{"formula": "tetragonal HfVW intermetallic", "sg": "#129", "xc": "HSE06", "density of states within about 0.2 eV of the Fermi level [states/eV per atom]": 0.834}
{"formula": "cubic Hf₃NbC₄ (hafnium niobium carbide)", "sg": "#221", "xc": "HSE06", "density of states within about 0.2 eV of the Fermi level [states/eV per atom]": 0.151, "shear modulus (Hill average) [GPa]": 206.2, "Young's modulus (Hill average) [GPa]": 492.3, "elastic constant C11 [GPa]": 546.0, "elastic constant C12 [GPa]": 128.8, "elastic constant C44 [GPa]": 204.6}
{"formula": "orthorhombic TiVNb₂N₂ (titanium vanadium niobium nitride)", "sg": "#44", "case": "using the TiVMo₂N₂ cell parameters", "xc": "HSE06", "density of states within about 0.2 eV of the Fermi level [states/eV per atom]": 0.456}
{"formula": "1T-TaS₂", "case": "+3.6% strain applied along the [11-20] axis", "xc": "HSE06+D3(BJ)", "density of states within about 0.2 eV of the Fermi level [states/eV per atom]": 0.443, "mean Fermi velocity [10⁵ m/s]": 6.098, "energy relative to the unstrained cell [meV/atom]": 13.22, "uniaxial stress, positive in tension [GPa]": 6.117}
{"formula": "PdNi2Al", "sg": "P4/mmm", "case": "at 7.5 GPa", "xc": "WC", "density of states within about 0.2 eV of the Fermi level [states/eV per atom]": 0.872, "mean Fermi velocity [10⁵ m/s]": 2.639, "spin polarisation near the Fermi level [%]": -39.98, "largest spin moment on one atom [μB]": 0.291}
{"formula": "rhombohedral Ni₃Zn₃Al intermetallic", "sg": "#166", "xc": "HISS", "remark": "doubtful", "density of states within about 0.2 eV of the Fermi level [states/eV per atom]": 0.241}
{"formula": "tetragonal BaFeCoP₂ (barium iron cobalt phosphide)", "sg": "#119", "xc": "rMS-RPBEl", "density of states within about 0.2 eV of the Fermi level [states/eV per atom]": 0.362}
{"formula": "Heusler TiFe₂Sn", "xc": "PBEsol+SOC", "density of states within about 0.2 eV of the Fermi level [states/eV per atom]": 0.269, "mean Fermi velocity [10⁵ m/s]": 1.520}
{"formula": "tetragonal CuO (copper oxide)", "sg": "#131", "case": "+1.2% strain applied along the [001] axis", "xc": "SCAN", "density of states within about 0.2 eV of the Fermi level [states/eV per atom]": 0.541, "mean Fermi velocity [10⁵ m/s]": 3.063}
{"formula": "orthorhombic TiNi₂ intermetallic", "sg": "#63", "case": "+1% strain applied along the [010] axis", "xc": "LDA", "remark": "doubtful: the average over energy may be far from the value at the Fermi level itself, and can even change the other way", "density of states within about 0.2 eV of the Fermi level [states/eV per atom]": 0.895}
{"formula": "RuWCN", "sg": "Amm2", "xc": "PBEsol", "density of states within about 0.2 eV of the Fermi level [states/eV per atom]": 0.491}
{"formula": "cubic MgLaRh₄ intermetallic", "sg": "#216", "xc": "optB88-vdW", "density of states within about 0.2 eV of the Fermi level [states/eV per atom]": 0.920}